Calculated properties

YPdBC [P4/nmm], (100) slab, 7.4 Å thick film by HSE (remark: doubtful) → work function Φ 3.22 eV
intermetallic YNiSn [P$\bar{6}$2m], (10$\bar{1}$0) slab, 12.5 Å thick film by HSE → work function Φ 3.20 eV
FeCo2 [C2/m], (110) surface, 3.4 Å film by GGA-PBEsol → work function Φ 4.25 eV
intermetallic V$_5$Cr$_4$ [I4/mmm], (110) slab, 6.1 Å thick film by r²SCAN → work function Φ 4.90 eV
HfMoN2 [Pnma], (100) surface, 5.4 Å film by HSE12s → work function Φ 4.67 eV
intermetallic NiCu$_2$ [P$\bar{3}$m1], (0001) slab, 12.2 Å thick film by HSE (remark: doubtful) → work function Φ 4.71 eV
Hf6Sb2As, (10-10) film, about 13 Å thick (on the ordered crystal's own axes), with Nb for the outermost Hf by MGGAC → work function Φ 4.19 eV
SnZnSSe, Br$_{Se}$ center in a sheet, with 11.1% bromine by DFT-LDA (remark: doubtful) → work function Φ 4.44 eV
VZnGa2 [I-4m2], (100) surface, 3.6 Å film by GGA-PBEsol (remark: doubtful: the cells may be in different spin or electronic states, so their differences needn't come from the stated change) → work function Φ 4.31 eV
ScPd, (110) film, about 9 Å thick, with Zr for the outermost Sc by DFT-LDA → work function Φ 3.30 eV
intermetallic Mg$_5$Zn$_4$Al$_4$ [I4/m], (101) slab, 3.8 Å thick film by HSE → work function Φ 3.72 eV
Ni2SeTe2 [P-1], (001) surface, 9.9 Å film by r²SCAN → work function Φ 4.78 eV
intermetallic Ru$_2$Co$_5$, (0001) thin film, ≈14-Å-thick layer, film plane {111} in the underlying cubic frame by HSE (remark: doubtful) → work function Φ 5.42 eV
IrPt [P4/nmm], (100) surface, 6.8 Å film by HSE → work function Φ 4.89 eV
lanthanum platinum germanide (LaPtGe$_3$) [P2/m], (100) slab, 4.2 Å thick film by GGA-PBEsol → work function Φ 3.62 eV
NaZrS2 [R-3m], (11-20) surface, 7.2 Å film by TM → work function Φ 3.52 eV
intermetallic Ba$_4$Ga [I4/m], (101) slab, 11.6 Å thick film by WC → work function Φ 2.25 eV
intermetallic SrZn$_3$ [Pmmn], (100) slab, 8.6 Å thick film by OFR2 → work function Φ 3.25 eV
scandium titanium nitride (ScTiN) [Pnma], (100) slab, 5.3 Å thick film by r²SCAN+D3(BJ) (remark: doubtful: the cells may differ in a second way, such as a distortion that only some of them made, so their differences needn't come from the stated change) → work function Φ 3.26 eV
intermetallic MgZr$_6$Bi$_2$ [P$\bar{6}$2m], (10$\bar{1}$0) slab, 6.7 Å thick film by r²SCAN → work function Φ 3.48 eV
RhAsP [P21/c], (001) surface, 11.0 Å film by r²SCAN → work function Φ 4.98 eV
intermetallic La$_2$Ru$_2$Al [Immm], (100) slab, 8.0 Å thick film by r²SCAN → work function Φ 3.10 eV
MnGaSn [I4/mmm], (001) surface, 6.1 Å film by r²SCAN (remark: doubtful) → work function Φ 4.68 eV
intermetallic Fe$_2$CoNi$_3$ [Cmmm], (010) slab, 5.2 Å thick film by r²SCAN → work function Φ 4.66 eV
palladium bismuth selenide (Pd$_5$BiSe$_2$) [I4/mmm], 2D form, 2L by r²SCAN+SOC → work function Φ 4.84 eV
intermetallic Ta$_2$Pd$_3$ [I4/mmm], (110) slab, 7.9 Å thick film by TM → work function Φ 4.45 eV
Ag2Cu [P4/nmm], (101) surface, 8.2 Å film by rMS-RPBEl → work function Φ 4.13 eV
intermetallic La$_3$IrNi$_2$Sn$_3$ [P$\bar{6}$2m], (10$\bar{1}$0) slab, 12.8 Å thick film by GGA-PBEsol → work function Φ 2.76 eV
intermetallic CaPd$_2$Sn [Pna2$_1$], (100) slab, 3.7 Å thick film by DFT-LDA → work function Φ 3.13 eV
lanthanum manganese iron silicide (LaMnFeSi$_2$) [I$\bar{4}$m2], (100) slab, 5.9 Å thick film by HSE → work function Φ 3.71 eV
zirconium titanium germanide (ZrTiGe) [I4/mmm], (001) slab, 7.4 Å thick film by optB88-vdW → work function Φ 2.90 eV
niobium nickel phosphide (NbNi$_4$P$_2$) [P4$_2$/mnm], (001) slab, 3.5 Å thick film by GGA-PBEsol → work function Φ 4.80 eV